Na2ZnHfO4 (C2/m), (010) surface, 7.8 Å film; r²SCAN; valence band maximum below the vacuum level: 4.25 eV
BiSbSe2Te (#160); PET-OMat-S+D3(BJ) (machine-learned potential); lowest zone-center optical phonon frequency (negative if imaginary): 48.17 cm^-1
Cd4SSe2Te (#156); GGA-PBEsol; a: 4.332 Å; unit cell dimension c: 14.16 Å
ZrTiSi2 (#26), neutral antisite Zr on the Ti sublattice, supercell size: 32 atoms; GGA-PBEsol; N(E) within ~0.4 eV of EF: 0.357 states/eV per atom
Sc3Cu2AuSi3 (#38); PET-OMAD-S (machine-learned potential); V/N: 15.7 Å³ per atom
Ni (Fm-3m), (110) surface, 7.3 Å film; EAM (force field); surface formation energy: 1.72 J m-2 [measured: Ni (Fm-3m): mean surface energy = 2.385 J/m² (high temperature, printed temperature unit doubtful)]
δ-Ni2Al3(0001) surface (#164), 14.8 Å thick layer; GGA-PBE; surface formation energy: 1.68 J m-2
BaZrGe2(100) surface (#31), 5.8 Å thick layer; MACE-MPA-0 (machine-learned potential); surface formation energy: 0.60 J m-2